Within RPBE ΔSCF on r2SCAN+rVV10 geometries, a surface Pt atom (bonded to 9 Pt, and to C of the adsorbate; 0.2 Å above the adsorbate-free surface's top heavy atom; one of 2 alike) beside reacted GaMe3 (split into CH3Ga (on Pt) and 2 × CH3 (on Pt)) on clean Pt(111) surface (surface concentration Γ = 0.94 nm⁻²) (remark: its lab check passed, but had no case like this; other products may be lower) is found to have a Pt 4f7/2 core-level binding energy relative to EF (calibrated against one experimental peak) of 71.44 eV and a Pt 4f7/2 relative binding energy (substrate line set to zero) of 0.38 eV.